DFT results

[DFT-r2SCAN] CuHfNiSc in F4̄3m: Sc 3d electron count per atom (filled states) = 1.9, band center ε_3d − E_F of occupied Sc states = -2.34 eV, Hf 5d electron count per atom (filled states) = 3.2, band center ε_5d − E_F of occupied Hf states = -2.43 eV, Ni 3d electron count per atom (filled states) = 8.8, band center ε_3d − E_F of occupied Ni states = -2.24 eV
[r2SCAN+rVV10] AcLaNa₂Te₄ in P2/m: Te 5s electron count per atom (filled states) = 1.7, occupied Te 5s band center relative to the valence band maximum = -9.69 eV, Te 5p electron count per atom (filled states) = 4.8, occupied Te 5p band center relative to the valence band maximum = -1.30 eV